r2SCAN+rVV10 predicts that the BK3P2 (110) surface [#15] (KP termination above K) has a surface energy σ of 0.3 J/m². r2SCAN predicts that the O9P3Y (001) surface [#11] (YO termination above O and 2 O) has a surface energy σ of 0.8 J/m². r2SCAN predicts that the C3Sc4 (100) surface [#220] (half a layer of C termination above 2 Sc) has a surface energy σ of 1.9 J/m². r2SCAN+rVV10 gives the (110) surface of rock-salt SrSe [Fm-3m] (ending in half a plane of SrSe over SrSe) a surface energy σ of 0.8 J/m². r2SCAN gives the Co3Ga2Mn (10-10) surface [#164] (MnCo2Ga termination above Co2Ga2) a surface energy σ of 2.2 J/m². r2SCAN predicts that the Cu2S3SeSiZn (010) surface [#8] (CuS termination above ZnSiSeS) has a surface energy σ of 0.6 J/m². r2SCAN gives the As2Sc3 (100) surface [#62] (Sc termination above As and Sc) a surface energy σ of 1.1 J/m². r2SCAN predicts that the Ca4Sn2Zn (01-12) surface [#166] (half a layer of Zn termination above 2 Ca) has a surface energy σ of 0.6 J/m². r2SCAN gives the (101) surface of Rh4Zn2AlSn [P4/mmm] (ending in half a plane of Zn over 2 Rh) a surface energy σ of 2.0 J/m². r2SCAN gives the orthorhombic BFe3 (010) surface (Fe termination above FeB) a surface energy σ of 3.0 J/m². r2SCAN gives the Ag3BaSr (010) surface [#63] (Sr termination above Ag) a surface energy σ of 0.4 J/m². r2SCAN predicts that the Nb5Sb4 (100) surface [#87] (Sb termination above Nb) has a surface energy σ of 1.1 J/m². r2SCAN gives the Ca2O9V2 (11-1) surface [#15] (Ca termination above 2 O) a surface energy σ of 0.5 J/m². r2SCAN gives the Ba3CaIr2O9 (0001) surface [#164] (half a layer of Ca termination above Ba) a surface energy σ of 1.2 J/m². r2SCAN predicts that the As2Ir2Sr (001) surface [#139] (half a layer of Sr termination above As) has a surface energy σ of 0.6 J/m². r2SCAN predicts that the (011) surface of RbY(SeO3)Cl2 [P-1] (ending in Cl over O) has a surface energy σ of 0.3 J/m².